First-principles data

gas-phase dissociative ionization e⁻ + AsHPh → AsH⁺ + Ph + 2 e⁻ by PBE0-D3(BJ)//ωB97X-D3(BJ) (remark: not checked against measurements) → thermodynamic threshold (T = 0 K) 12.71 eV
gas-phase dissociative ionization e⁻ + Hf(OMe) → Hf + OCH3⁺ (rearranged) + 2 e⁻ by ωB97M-V//ωB97X-D3(BJ) (remark: not checked against measurements; an atom's spin-orbit lowering may be too small) → thermodynamic threshold (T = 0 K) 12.32 eV
non-resonant production of the Ti⁺/I⁻ ion pair by electron impact on gaseous TiI by PBE0-D3(BJ)//ωB97X-D3(BJ) (remark: not checked against measurements) → thermodynamic threshold (T = 0 K) 6.79 eV
gas-phase dissociative ionization e⁻ + Hf(MeCp)2Me → Hf(MeCp)2⁺ + CH3 + 2 e⁻ by r2SCAN-D4//ωB97X-D3(BJ) (remark: not checked against measurements) → thermodynamic threshold (T = 0 K) 8.27 eV
dissociative (e,2e) reaction of gas-phase CHI3 leading to neutral CI3 and the H⁺ ion by ωB97M-V//ωB97X-D3(BJ) → thermodynamic threshold (T = 0 K) 17.35 eV
the gas-phase dissociative electron attachment e⁻ + GaH2(NH2) → GaH(NH2) + H⁻ by r2SCAN-D4//ωB97X-D3(BJ) (remark: not checked against measurements) → thermodynamic threshold (T = 0 K) 2.69 eV
gas-phase dissociative ionization e⁻ + EtSH → CH2SH + CH3⁺ + 2 e⁻, parent molecule: ethanethiol by CCSD(T)//ωB97X-D3(BJ) (remark: not checked against measurements) → thermodynamic threshold (T = 0 K) 13.33 eV
dissociative ionization of gaseous GaCl(NH2)2 by electron impact to give GaCl(NH2) + NH2⁺ + 2 e⁻ by r2SCAN-D4//ωB97X-D3(BJ) (remark: not checked against measurements) → thermodynamic threshold (T = 0 K) 14.61 eV
AsCl2⁻ formation by electron attachment to gas-phase AsFCl2 with loss of a neutral fluorine atom by ωB97M-V//ωB97X-D3(BJ) (remark: not checked against measurements; a ground state's spin is unsure) → thermodynamic threshold (T = 0 K) 2.75 eV
Cu(PF3)⁻ formation by electron attachment to gas-phase CuCl(PF3) with loss of a neutral chlorine atom by r2SCAN-D4//ωB97X-D3(BJ) (remark: not checked against measurements) → thermodynamic threshold (T = 0 K) 3.66 eV
ion-pair channel e⁻ + V(SiH3)3(g) → V(SiH3)2⁺(g, rearranged) + SiH3⁻(g) + e⁻ by ωB97M-V//ωB97X-D3(BJ) (remark: not checked against measurements) → thermodynamic threshold (T = 0 K) 5.98 eV
the gas-phase ion-pair formation e⁻ + InBr3(thf) → InBr3⁻ + THF⁺ + e⁻, thf: tetrahydrofuran by PBE0-D3(BJ)//ωB97X-D3(BJ) (remark: not checked against measurements) → thermodynamic threshold (T = 0 K) 7.64 eV
gas-phase ion-pair formation e⁻ + GeH2Et2 → GeH2Et⁻ + C2H5⁺ + e⁻ by r2SCAN-D4//ωB97X-D3(BJ) (remark: not checked against measurements) → thermodynamic threshold (T = 0 K) 9.78 eV
gas-phase dissociative ionization e⁻ + ZnCl(acac) → Zn(acac) + Cl⁺ + 2 e⁻, acac: acetylacetonato by ωB97M-V//ωB97X-D3(BJ) (remark: not checked against measurements) → thermodynamic threshold (T = 0 K) 17.61 eV
SnF3⁻ formation from gaseous SnF3I by electron-induced ion-pair dissociation with loss of I⁺ by CCSD(T)//ωB97X-D3(BJ) (remark: not checked against measurements) → thermodynamic threshold (T = 0 K) 8.60 eV
dissociative ionization of gaseous HfCl(OH)3 by electron impact to give HfCl(OH)2 + OH⁺ + 2 e⁻ by CCSD(T)//ωB97X-D3(BJ) (remark: not checked against measurements) → thermodynamic threshold (T = 0 K) 18.63 eV